[r²SCAN] Sr3N2 [C2/m]: mean Bader basin volume (Sr) = 19.7 Å³, mean Bader basin volume (N) = 23.7 Å³
[r²SCAN] Sc₂IrPd intermetallic [#123]: mean Bader basin volume (Sc) = 10.1 Å³, mean Bader basin volume (Ir) = 25.0 Å³, mean Bader basin volume (Pd) = 23.5 Å³
[r²SCAN+U] ClCu₃KO₉S₂ [#62]: mean Bader basin volume (K) = 20.7 Å³, mean Bader basin volume (Cu) = 9.5 Å³, mean Bader basin volume (S) = 3.5 Å³, mean Bader basin volume (Cl) = 31.6 Å³, mean Bader basin volume (O) = 14.4 Å³
[r²SCAN] Sc₂Ir₅ZnB₂ (scandium iridium zinc boride) [#127]: mean Bader basin volume (Sc) = 9.3 Å³, mean Bader basin volume (Ir) = 18.2 Å³, mean Bader basin volume (Zn) = 10.2 Å³, mean Bader basin volume (B) = 6.4 Å³
[r²SCAN+rVV10] Ba₃CeScS₆ (barium cerium scandium sulfide) [#167]: mean Bader basin volume (Ba) = 26.5 Å³, mean Bader basin volume (Ce) = 21.4 Å³, mean Bader basin volume (Sc) = 10.0 Å³, mean Bader basin volume (S) = 31.0 Å³
[r²SCAN] RbSc₃F₁₀ (rubidium scandium fluoride) [#51]: mean Bader basin volume (Rb) = 26.4 Å³, mean Bader basin volume (Sc) = 8.0 Å³, mean Bader basin volume (F) = 14.7 Å³
[r²SCAN] Sc₃MgCo₂ intermetallic [#123]: mean Bader basin volume (Sc) = 12.7 Å³, mean Bader basin volume (Mg) = 22.1 Å³, mean Bader basin volume (Co) = 25.1 Å³
[r²SCAN] YRh₄Ga₆ intermetallic [#187]: mean Bader basin volume (Y) = 15.7 Å³, mean Bader basin volume (Rh) = 19.5 Å³, mean Bader basin volume (Ga) = 13.9 Å³
[r²SCAN] Mo₃Ir intermetallic [#223]: mean Bader basin volume (Mo) = 14.0 Å³, mean Bader basin volume (Ir) = 19.2 Å³
[r²SCAN] VWCr₂ intermetallic [#216]: mean Bader basin volume (V) = 10.5 Å³, mean Bader basin volume (W) = 19.1 Å³, mean Bader basin volume (Cr) = 12.0 Å³
[r²SCAN] HfCoIn [P-62m]: mean Bader basin volume (Hf) = 15.0 Å³, mean Bader basin volume (Co) = 17.3 Å³, mean Bader basin volume (In) = 19.6 Å³
[r²SCAN] VRh4Zn3 [Pmmm]: mean Bader basin volume (V) = 8.9 Å³, mean Bader basin volume (Rh) = 16.5 Å³, mean Bader basin volume (Zn) = 10.7 Å³
[r²SCAN] RbCdGaF₆ (rubidium cadmium gallium fluoride) [#74]: mean Bader basin volume (Rb) = 27.6 Å³, mean Bader basin volume (Cd) = 14.6 Å³, mean Bader basin volume (Ga) = 6.3 Å³, mean Bader basin volume (F) = 15.0 Å³
[r²SCAN] BaPd6As2 [P4/mmm]: mean Bader basin volume (Ba) = 26.5 Å³, mean Bader basin volume (Pd) = 16.9 Å³, mean Bader basin volume (As) = 21.7 Å³
[r²SCAN] RbLi₄Cu₃F₁₂ (rubidium lithium copper fluoride) [#204]: mean Bader basin volume (Rb) = 19.4 Å³, mean Bader basin volume (Li) = 3.0 Å³, mean Bader basin volume (Cu) = 9.5 Å³, mean Bader basin volume (F) = 12.8 Å³
[r²SCAN] HO₆P₂Tl [#2]: mean Bader basin volume (Tl) = 33.1 Å³, mean Bader basin volume (H) = 1.2 Å³, mean Bader basin volume (P) = 2.9 Å³, mean Bader basin volume (O) = 17.3 Å³